Calculated properties

r²SCAN+rVV10 run on slab model of the orthorhombic Pca21 HfO2 (001) surface (free-standing, 6 cation layers), P along [001], double-sided H2O adsorption (1 per face) with 1 H⁺ removed at P+ and re-adsorbed at P−, all per 26 Å² cell (remark: the same calculation in HSE06 missed its lab check; sensitive to the arrangement of H; the k-mesh can miss a band edge) finished: ionisation energy I from bulk E_v at the surface with positive bound charge = 6.94 eV, bulk-referenced ionization potential of the negatively polarized surface = 5.70 eV